DFT results

compound; space group; case; method; remark; result
β-Ga2O3(-201) capped with amorphous SiO2; -; "Si atom (bonded to 4 O at 1.57 to 1.79 Å; 3.3 Å from the defect's centre; 3.6 Å into the amorphous SiO2 from the interface) at an O vacancy (charge +2; 1.3 Å into the amorphous SiO2 from the interface) in a stack"; r2SCAN ΔSCF on HSE06 geometries; "atoms' shifts narrowly missed their lab check; one small model of the interface; includes a wider rearrangement of the stack; atoms move off their sites; the frozen core made Si's shifts 12% too large in test molecules"; core-level Si 2p binding-energy shift (relative to the same atom without the defect) 1.01 eV
Ag at the coincidence-site interface formed by Ru(0001) and WC-structure TaN(0001) with Ta termination; -; substitution at the most open Ru site, coverage one solute per 1.01 nm², 16 and 13 surface cells matched, relative rotation 13.9°, TaN strained 2.2% and 2.2%; DFT (r2SCAN); "not checked against measurements; an idealized interface, with no sites tried inside the TaN"; segregation energy from a substitutional site in bulk Ru (negative if bound) -0.59 eV
tetragonal Al3 Nb1; I4/mmm; substitutional lanthanum impurity at the niobium site, rich limits from the elemental reference phases or the onset of spontaneous vacancy formation, neglecting secondary compound phases; optB86b-vdW on r2SCAN geometries; not checked against measurements; "solution energy (Nb-rich, La from bulk La) 2.68 eV; solution energy (Al-rich, La from bulk La) 1.00 eV"
rearranged form of amorphous Al2O3 with OH, then modified (OH replaced by Br: 0.9 per nm²); -; recoil ejection of Br from the surface, kick along the outward normal to the Br atom, which has 1 Br-Al bond to the surface and lies 0.55 Å below the highest atom, 1.11 nm² cell at 0 K; r2SCAN molecular dynamics; "not checked against measurements; the fragment may still share charge with the slab where its flight was stopped; a learned potential made the glass; from the kinematics of one elastic head-on hit from behind, so not a sputtering threshold"; "minimum He ion energy to give the threshold recoil 38.3 eV; minimum Ne ion energy to give the threshold recoil 10.8 eV; minimum Ar ion energy to give the threshold recoil 7.83 eV; minimum Kr ion energy to give the threshold recoil 6.96 eV; minimum Xe ion energy to give the threshold recoil 7.40 eV; minimum electron energy to give the threshold recoil 210 keV"